DFT results

GGA-PBEsol gives polar orthorhombic (Pca21) HfO2 with S on 6.25% of the anion sites (stress-free, Hf32O60S4 cell) (remark: not checked against measurements) an average high-frequency dielectric constant ε∞ of 5.62.
r2SCAN meta-GGA gives (Mg, Mo) co-doped monoclinic HfO2 (P21/c) with 6.25% Mg and 6.25% Mo on the cation sites (σ = 0, single SQS configuration, Hf28Mg2Mo2O64) (remark: not checked against measurements) an average high-frequency dielectric constant ε∞ of 4.76.
HSE06 hybrid DFT predicts that tetragonal (P42/nmc) Hf0.75Zr0.25O2 with Mg on 3.12% of the cation sites and compensating vacancies on 1.56% of the O sites (stress-free, one quasi-random Hf23Zr8MgO63 cell) (remark: not checked against measurements) has an average high-frequency dielectric constant ε∞ of 4.46.
DFT-LDA predicts that tetragonal P42/nmc ZrO2 with Y substituting 12.5% of the cation sites and charge-compensating vacancies on 3.12% of the O sites (epitaxially strained to the (001) plane of the polar phase at -2% biaxial strain, in its own lowest-energy orientation, single Zr28Y4O62 SQS) (remark: not checked against measurements) has an average high-frequency dielectric constant ε∞ of 5.41.
HSE06 hybrid DFT gives polar orthorhombic (Pca21) HfO2 with Mg on 3.12% of the cation sites and Ta on 6.25% of the cation sites (stress-free, one quasi-random Hf29Ta2MgO64 cell) (remark: not checked against measurements) an average high-frequency dielectric constant ε∞ of 4.44.
GGA-PBEsol gives Hf0.5Zr0.5O2 in the tetragonal P42/nmc structure with Gd replacing 12.5% of the cations and F replacing 6.25% of the anions (σ = 0, single SQS configuration, Hf14Zr14Gd4O60F4) (remark: not checked against measurements; the tetragonal cell is distorted, and is tetragonal only on average) an average high-frequency dielectric constant ε∞ of 5.14.
GGA-PBEsol gives tetragonal (P42/nmc) HfO2 with Mg on 3.12% of the cation sites and Mo on 3.12% of the cation sites (stress-free, one quasi-random Hf30MgMoO64 cell) (remark: not checked against measurements; the tetragonal cell is distorted, and is tetragonal only on average; the cell is held, and may deform if free) an average high-frequency dielectric constant ε∞ of 5.20.
r2SCAN meta-GGA gives Mg/W co-doped tetragonal ZrO2 (P42/nmc) with 6.25% Mg and 6.25% W on the cation sites (σ = 0, single SQS configuration, Zr28Mg2W2O64) (remark: not checked against measurements; the tetragonal cell is distorted, and is tetragonal only on average) an average high-frequency dielectric constant ε∞ of 4.99.
GGA-PBEsol predicts that monoclinic (P21/c) Hf0.5Zr0.5O2 with Sc on 3.12% of the cation sites and H on 1.56% of the anion sites (stress-free, one quasi-random Zr16Hf15ScO63H cell) (remark: not checked against measurements) has an average high-frequency dielectric constant ε∞ of 5.13.
DFT-LDA gives monoclinic (P21/c) HfO2 with Sr on 3.12% of the cation sites and Nb on 6.25% of the cation sites (stress-free, one quasi-random Hf29Nb2SrO64 cell) (remark: not checked against measurements) an average high-frequency dielectric constant ε∞ of 5.10.
GGA-PBEsol predicts that lanthanum-doped Hf0.25Zr0.75O2 in the polar Pca2_1 phase, La on 6.25% of cation sites with compensating V_O on 1.56% of O sites (σ = 0, single SQS configuration, Zr23Hf7La2O63) (remark: not checked against measurements) has an average high-frequency dielectric constant ε∞ of 5.38.
GGA-PBEsol gives tetragonal (P42/nmc) HfO2 with Si on 6.25% of the cation sites and Ti on 6.25% of the cation sites (stress-free, one quasi-random Hf28Si2Ti2O64 cell) (remark: not checked against measurements; the tetragonal cell is distorted, and is tetragonal only on average; the cell is held, and may deform if free) an average high-frequency dielectric constant ε∞ of 5.18.
r2SCAN+rVV10 gives Zn/Mo co-doped tetragonal ZrO2 (P42/nmc) with 6.25% Zn and 6.25% Mo on the cation sites (σ = 0, single SQS configuration, Zr28Zn2Mo2O64) (remark: not checked against measurements; the tetragonal cell is distorted, and is tetragonal only on average; the cell is held, and may deform if free) an average high-frequency dielectric constant ε∞ of 5.15.
r2SCAN+rVV10 gives silicon-doped Hf0.25Zr0.75O2, monoclinic P21/c polymorph, 3.12% cation-site doping (σ = 0, single SQS configuration, Zr24Hf7SiO64) (remark: not checked against measurements) an average high-frequency dielectric constant ε∞ of 4.75.
HSE06 hybrid DFT predicts that P42/nmc-phase HfO2 with 3.12% Mg cation substitution, charge-compensated by vacancies on 1.56% of O sites, plus uncompensated vacancies on another 3.12% of O sites (σ = 0, single SQS configuration, Hf31MgO61) (remark: not checked against measurements; the tetragonal cell is distorted, and is tetragonal only on average; the cell is held, and may deform if free) has an average high-frequency dielectric constant ε∞ of 4.59.
HSE06 hybrid DFT gives monoclinic (P21/c) HfO2 with La on 6.25% of the cation sites and compensating vacancies on 1.56% of the O sites, with the dopants filling adjacent cation planes in turn, normal to the polar phase's c axis (stress-free, Hf30La2O63 cell) (remark: not checked against measurements) an average high-frequency dielectric constant ε∞ of 4.24.
DFT-LDA predicts that (La, V) co-doped monoclinic Hf0.5Zr0.5O2 (P21/c) with 9.38% La and 9.38% V on the cation sites (σ = 0, single SQS configuration, Hf13Zr13La3V3O64) (remark: not checked against measurements) has an average high-frequency dielectric constant ε∞ of 5.55.
r2SCAN+rVV10 gives aluminum and hydrogen co-doped monoclinic ZrO2 (P21/c) with cation-site and anion-site dopant fractions of 3.12% and 1.56% respectively (σ = 0, single SQS configuration, Zr31AlO63H) (remark: not checked against measurements) an average high-frequency dielectric constant ε∞ of 4.83.
r2SCAN+rVV10 gives tetragonal (P42/nmc) ZrO2 with Ca on 6.25% of the cation sites and Ta on 12.5% of the cation sites (stress-free, one quasi-random Zr26Ta4Ca2O64 cell) (remark: not checked against measurements; the cell is held, and may deform if free) an average high-frequency dielectric constant ε∞ of 5.09.
DFT-LDA predicts that polar orthorhombic (Pca21) Hf0.25Zr0.75O2 with Ti on 3.12% of the cation sites (stress-free, one quasi-random Zr24Hf7TiO64 cell) (remark: not checked against measurements) has an average high-frequency dielectric constant ε∞ of 5.50.
DFT-LDA predicts that polar o-HfO2 co-doped on the cation sublattice with Sc (6.25%) and P (6.25%) (σ = 0, single SQS configuration, Hf28Sc2P2O64) (remark: not checked against measurements) has an average high-frequency dielectric constant ε∞ of 5.03.
DFT-LDA predicts that (Sc, W) co-doped monoclinic HfO2 (P21/c) with 12.5% Sc and 6.25% W on the cation sites (σ = 0, single SQS configuration, Hf26Sc4W2O64) (remark: not checked against measurements) has an average high-frequency dielectric constant ε∞ of 5.19.
r2SCAN+rVV10 gives praseodymium-doped Hf0.5Zr0.5O2 in the polar Pca2_1 phase, Pr on 18.8% of cation sites with compensating V_O on 4.69% of O sites (σ = 0, single SQS configuration, Hf13Zr13Pr6O61) (remark: not checked against measurements; the polar phase is strongly distorted) an average high-frequency dielectric constant ε∞ of 4.75.
GGA-PBEsol predicts that the polar Pca2₁ phase of HfO2 with 12.5 cat.% V and N on 6.25% of anion sites (σ = 0, single SQS configuration, Hf28V4O60N4) (remark: not checked against measurements) has an average high-frequency dielectric constant ε∞ of 5.58.
GGA-PBEsol gives monoclinic (P21/c) HfO2 with Sc on 6.25% of the cation sites and H on 3.12% of the anion sites (stress-free, one quasi-random Hf30Sc2O62H2 cell) (remark: not checked against measurements) an average high-frequency dielectric constant ε∞ of 4.95.
HSE06 hybrid DFT gives monoclinic (P21/c) Hf0.5Zr0.5O2 with Ca on 3.12% of the cation sites and Ta on 6.25% of the cation sites (stress-free, one quasi-random Zr15Hf14Ta2CaO64 cell) (remark: not checked against measurements) an average high-frequency dielectric constant ε∞ of 4.41.
r2SCAN meta-GGA predicts that tetragonal (P42/nmc) Hf0.5Zr0.5O2 with La on 6.25% of the cation sites, Gd on 6.25% of the cation sites and compensating vacancies on 3.12% of the O sites (stress-free, one quasi-random Hf14Zr14La2Gd2O62 cell) (remark: not checked against measurements; the tetragonal cell is distorted, and is tetragonal only on average) has an average high-frequency dielectric constant ε∞ of 4.80.
r2SCAN meta-GGA gives yttrium-doped Hf0.75Zr0.25O2 in the polar Pca2_1 phase, Y on 12.5% of cation sites with compensating V_O on 3.12% of O sites (σ = 0, single SQS configuration, Hf21Zr7Y4O62) (remark: not checked against measurements) an average high-frequency dielectric constant ε∞ of 4.63.
GGA-PBEsol gives (Sr, Ta) co-doped monoclinic ZrO2 (P21/c) with 6.25% Sr and 12.5% Ta on the cation sites (σ = 0, single SQS configuration, Zr26Ta4Sr2O64) (remark: not checked against measurements) an average high-frequency dielectric constant ε∞ of 5.33.
r2SCAN meta-GGA predicts that polar orthorhombic (Pca21) Hf0.25Zr0.75O2 with La on 12.5% of the cation sites and compensating vacancies on 3.12% of the O sites (stress-free, one quasi-random Zr21Hf7La4O62 cell) (remark: not checked against measurements; the polar phase is strongly distorted) has an average high-frequency dielectric constant ε∞ of 4.85.
HSE06 hybrid DFT predicts that anion-doped polar o-ZrO2 with 1.56% of the anion sites occupied by C and 1.56% of the O sites vacant as charge compensation (fully relaxed Zr32CO62 supercell) (remark: not checked against measurements) has an average high-frequency dielectric constant ε∞ of 4.81.
r2SCAN+rVV10 predicts that (La, Mo) co-doped monoclinic ZrO2 (P21/c) with 12.5% La and 6.25% Mo on the cation sites (σ = 0, single SQS configuration, Zr26La4Mo2O64) (remark: not checked against measurements; the monoclinic phase is strongly distorted) has an average high-frequency dielectric constant ε∞ of 4.98.